Crystal & Case & Theory & Remark & Result \\
\hline
unsupported 6-cation-layer (001) slab cleaved from ferroelectric o-HfO2 (Pca21) & polar c axis, 1×2 supercell, 2 OH⁻ adsorbed on the positive surface and as many H⁺ on the negative, 1 Ca substituting for Hf and 1 O vacancy, all per 52 Å² cell, dopants in the central layers & LDA on r2SCAN+rVV10 geometries & not checked against measurements; includes a lasting rearrangement of the host; includes a rearrangement of a face & ΔE_sol per Ca, B1 CaO → m-HfO2 -0.121 eV per Ca \\
a free-standing (0001) film of 7 cation layers cut from α (corundum, R-3c) Al2O3 & indexed on a 4.8 × 4.8 × 13.0 Å cell, 2×2 cell, bare, doped with 2 Ca for Al and 1 O vacancy per 78 Å² cell, dopants in the second cation layer & one-shot HSE06 on r2SCAN+rVV10 orbitals and geometries & not checked against measurements & solution energy (taking up rock-salt CaO and giving off corundum) 1.299 eV per Ca \\